Simulation summary

initially bare Au(111), after adsorbing 20.6 O per nm², reaction H2O(g) → O(surface) + H2(g), 0.87 nm² cell by RPBE//r2SCAN+rVV10 (remark: r2SCAN+rVV10 missed its lab check; a rebuilt layer, which a real surface needn't reach) → ΔEr averaged over coverage from 0 to this value 2.61 eV
elementary step CH₃CH(CH₃)OH(ad) → CH₃C(CH₃)OH(ad) + H(ad) on acac-modified Ir(111) (ligand density 3.1 nm⁻²), 1.61 nm² cell, acac: acetylacetonate by rev-vdW-DF2 (remark: the layer has a lower arrangement that the search missed; the layer rearranges into a higher form than its reference, and a lower one may exist; the search may have missed a lower arrangement of the layer; a lower path, on which other bonds change too, may exist; the barrier may be too low, as DFT didn't follow the whole path) → r(C···H) of the scissile bond in the transition structure 2.18 Å, magnitude of the imaginary vibrational wavenumber at the saddle point, slab kept rigid 117 cm⁻¹, transition-state net Bader charge of the adsorbate 0.37 e, change in forward activation energy on including zero-point energy -0.18 eV
gas-phase conversion of Ti(OH)₃Cl to Ti(OH)₄ via protonolysis by H₂O with release of HCl by transition-state theory with Eckart tunneling on PW6B95-D3(BJ)//ωB97X-D3(BJ) (remark: the same calculation in ωB97M-V missed its lab check on rates) → common logarithm of the high-pressure limiting rate coefficient in cm³ molecule⁻¹ s⁻¹ at 100 °C -17.6, common logarithm of the high-pressure limiting rate coefficient in cm³ molecule⁻¹ s⁻¹ at 200 °C -16.8, common logarithm of the high-pressure limiting rate coefficient in cm³ molecule⁻¹ s⁻¹ at 300 °C -16.2, common logarithm of the high-pressure limiting rate coefficient in cm³ molecule⁻¹ s⁻¹ at 400 °C -15.8
unmodified HfO₂(001) in the monoclinic phase, ordered monolayer of the carboxylic acid C7HF5O2 (R-COOH → RCOO* + H*, R = pentafluorophenyl, H* on a surface anion), Γ = 1.9 molecules nm⁻², 1/cell by BEEF-vdW on rev-vdW-DF2 geometries (remark: not checked against measurements; the surface may rebuild to a lower form; the reference surface relaxed to a lower form) → grafting energy per molecule from the vapour onto the ungrafted surface (favourable when negative) -2.46 eV
the aqueous reaction H2O + Ti(OH)3(OSiF3) → SiF3(OH) + Ti(OH)4, undissociated molecules at 1 mol/L in pure water, no explicit solvent by DLPNO-CCSD(T)/CBS//B3LYP-D4 plus ωB97M-V/SMD solvation (remark: checked against only a few measurements) → free-energy change ΔG from reactants to products at 25 °C 18.6 kJ/mol
wurtzite aluminum nitride, Be-Ge pair (Be(Al)–Ge(Al)), charge 0, atom: Ge with 4 N at 1.86 to 1.89 Å, part of the defect by HSE06 ΔSCF on r2SCAN geometries (remark: such values missed their lab check) → Ge 2p XPS chemical shift vs. Ge on the Al site (q = +1) -0.63 eV
short-circuited Ru(0001)/Pca2_1-ZrO₂(111)/Ru(0001) heterostructure, 6 cation planes thick, hcp Ru strained to fit the film, abrupt single-domain model, polarization counted from cubic fluorite, with 1 O added for each outermost cation at its top interface, polarized away from the top interface, at the interface that the polarization points away from by r2SCAN+rVV10 (remark: not checked against measurements; the film reconstructed here) → interlayer spacing between the last cation layer of the film and the first electrode layer 3.58 Å, buckling of the first electrode layer 0.15 Å, area-normalized Bader charge of the adjacent half-electrode 7.77 e/nm², average net charge on the film's outermost oxygen atoms from Bader analysis -1.06 e, maximum O–cation rumpling at the film's termination (positive for O outward) 2.39 Å
HF-covered tetragonal SrTiO₃(001), SrO-terminated, at 0.8 HF per nm², starting from the bare surface, 1.21 nm² supercell by r2SCAN+rVV10 (remark: from a provisional projection) → bond-averaged F-Sr ICOHP for added F atoms with Sr coordination number 2 -0.92 eV, mean fluorine–strontium bond order (ICOBI) for added fluorine bound to 2 Sr 0.11
loss of one F atom from adsorbed MoF₅ to the Mo(110) surface, leaving MoF₄* and F*, at a CO precoverage of 10.7 per nm², supercell area of 1.12 nm² by harmonic transition-state theory on optB88-vdW//rev-vdW-DF2 (remark: the same calculation in rev-vdW-DF2 missed its lab check on clean surfaces' barriers; any barrier to entering the layer is left out; may be too fast, as any rise to the separated fragments isn't counted) → log10 of the reactive sticking probability at 300 °C, assuming no blocking by the layer 0.0
equilibrium [Sn(H₂O)₅]²⁺ + C₁₀H₁₂N₂O₈⁴⁻ ⇌ [Sn(C₁₀H₁₂N₂O₈)]²⁻ + 5 H₂O in aqueous solution, ligand, in any protonation state: ethylenediaminetetraacetate by LC-ωPBE-D3(BJ)/SMD//B3LYP-D4 with no outer waters (remark: the same calculation in ωB97M-V/SMD missed its lab check; the method's mean absolute error on like measurements is 10.4 log units) → base-10 logarithm of the binding constant K at 25 °C 49.2
Cu (fcc) sigma-7 (321)[1̄11] symmetric tilt grain boundary with Ta solute, 1 solute atom per 0.96 nm² by RPBE (remark: only its sign in r2SCAN was checked against measurements) → Δ(2γ_int) per solute atom in the Rice-Wang model, solute at its most stable site on either fracture surface (negative = embrittling) 0.15 eV
a-Ta₂O₅ with OH coverage of 4.7 nm⁻², C atom (in C4H12N2Ti; bonded to 3 H and N; one of 4 alike) of the adsorbed product of the step O-H* + O-Ti(NMe2)3* → (O)2Ti(NMe2)2* + HNMe2 (earlier: Ti(NMe2)4 binds at O-H and loses NMe2 as HNMe2), 0.79 nm⁻² coverage by r2SCAN+rVV10 (remark: one small patch, and a learned potential made the glass; the surface is metastable, as it has a lower form; the product may have lower forms) → minimum bond distance r_min(C–H) 1.09 Å, longest C–H bond 1.10 Å, C–N bond length 1.45 Å, height along the surface normal, measured from the adsorbate-free slab's topmost heavy atom 0.5 Å
zircon-type hafnium silicate, Zn incorporated on the Hf sublattice, net spin moment: 0 μB for charge 0, 1 μB for charge -1, metastable defect configuration for charge -1 by DD-r2SCAN (remark: a lower electronic state was found; one charge is never the lowest (negative U); one vibration describes it poorly; such values missed their lab check) → dimensionless Huang–Rhys coupling constant S for the defect relaxing in charge state 0 from its charge -1 geometry 32, effective harmonic phonon energy of the q = 0 potential energy curve in the 0/-1 configuration coordinate diagram 86 meV, dimensionless Huang–Rhys coupling constant S for the defect relaxing in charge state -1 from its charge 0 geometry 160, effective harmonic phonon energy of the q = -1 potential energy curve in the 0/-1 configuration coordinate diagram 31 meV, PL band width W(0 K) for electron capture by the 0 state 1.15 eV
third transition state in the aqueous cleavage of the Si-O bond of Si(OH)₃-OSi(OSiH₃)₃ (a cluster model of SiO₂) by water, 3 further explicit waters, in pure water, associative path; at this point: H transfer by ωB97M-V/SMD//B3LYP-D4 → Wiberg bond index of the Si–O bond to the leaving group 0.40, net atomic charge of the silicon centre from intrinsic atomic orbitals 1.87 e, IAO charge on the leaving O -0.90 e
periodic bulk crystal of GaF₃ (R-3c), etch reaction GaF3(s) + 2 NH3(g) → GaF(NH2)2(g) + 2 HF(g) by HSE06-D3(BJ)//r2SCAN+rVV10 (remark: only r2SCAN+rVV10 has a lab check's verdict) → ΔE_overall per atom removed 3.16 eV
aqueous cleavage of the Si-P bond of Si(OH)3-PH2 (a cluster model of phosphorus-doped silicon) by HF, associative pathway, 3 additional explicit waters, etchant concentration 1 mol/L by ωB97M-V/SMD//B3LYP-D4 (remark: this method missed its lab check) → gas-phase electronic contribution to the activation free energy at 25 °C -5.1 kJ/mol, solvation contribution to the Gibbs free energy of activation (implicit solvent, 25 °C) 1.2 kJ/mol, contribution of the zero-point energy change to the free energy of activation at 25 °C 10.8 kJ/mol, thermal enthalpy part of the Gibbs energy barrier at 25 °C -3.2 kJ/mol, contribution of the entropy of activation to ΔG‡ at 25 °C (−TΔS‡) 57.0 kJ/mol
Cu substitution for Ta at the (112̄2) TB in WC-type TaN, solute at the most compressed Ta site of the GB, 1 atom per 0.84 nm² by r2SCAN meta-GGA (remark: not checked against measurements) → segregation energy from substitutional solution in the TaN bulk (negative when the solute is bound) -0.08 eV
boron nitride (F4̄3m), Be-vacancy pair (Be(B)–V(N)), minimum-energy configuration at every charge state by HSE06 hybrid DFT (remark: not checked against measurements) → lowest principal value of the force dipole tensor at defect charge q = 0 (positive when it dilates the crystal) -1.8 eV, P2 (q = 0), elastic dipole tensor eigenvalue with P1 ≤ P2 ≤ P3 (positive for expansion) 2.4 eV, maximum eigenvalue of the elastic dipole tensor Pij for q = 0 (positive = expansive) 2.4 eV
Ni(dmap)2 adsorbed on Ni/Si-terminated NiSi(111) precovered with 10.4 O per nm², 1.54 nm² cell, dmap: 1-dimethylamino-2-propoxide by RPBE//rev-vdW-DF2 (remark: the same calculation in rev-vdW-DF2 missed its lab check on clean surfaces; the surface itself rearranges; the layer rearranges into a lower form than its reference; an adsorbed state may be short-lived; the layer has a lower arrangement that the search missed; may include a further rebuilding of the surface) → binding energy to the surface (negative if bound) -1.33 eV
HF attack on the Si-Si bond of SiH(NH₂)₂-SiH₃ in water (cluster model of silicon-rich silicon nitride), associative pathway, 3 additional explicit waters, etchant concentration 1 mol/L by ωB97M-V/C-PCM//B3LYP-D4 (remark: this method missed its lab check; the change with temperature is unreliable; probably overstates the barrier, as another protonated group would leave first) → log₁₀(k_TST/s⁻¹) per bond (80 °C, [etchant] = 1 M) 4.4
interstitial Sc impurity in hydrogenated silicon nitride dielectric (amorphous SiN:H, [H] = 20 at.%), q = +3 e, Fermi level in mid-gap, arithmetic mean over the global-minimum sites of the cells by r2SCAN+rVV10 on r2SCAN geometries (remark: not checked against measurements; the glass is a bond-switching model) → incorporation energy with respect to bulk Sc 0.63 eV, E_sol (ref. free Sc atom) -3.57 eV
gaseous SnH(OMe)3, name: hydridotrimethoxotin by G0W0@ωB97X-D3(BJ)//ωB97X-D3(BJ) → electron binding energy of occupied level 1, numbered downward from the highest with degenerate levels taken together 10.5 eV
bare anatase TiO2(001), etch step CF3I(g) → CF3 (on 1 O and 1 Ti) + I (on 1 Ti), with the surface's Ti-O parted (CF3I breaking its C-I bond), 1.28 nm² cell by HSE06-D3(BJ)//r2SCAN+rVV10 (remark: not checked against measurements; the surface is metastable, as it has a lower form) → adsorption energy before reaction (negative if bound) -1.07 eV, energy change from the separated reactants to the product -2.87 eV
SiH3SiH2 adsorbed on Si-terminated NiSi2(111) precovered with 9.5 Cl per nm², 1.15 nm² cell by optB88-vdW//rev-vdW-DF2 (remark: the same calculation in rev-vdW-DF2 missed its lab check on clean surfaces; the surface itself rearranges; the layer rearranges into a higher form than its reference, and a lower one may exist) → formation energy relative to SiH₄(g) and H₂(g) 0.48 eV, ΔΔE_ads vs. clean surface (positive = weaker binding) 1.22 eV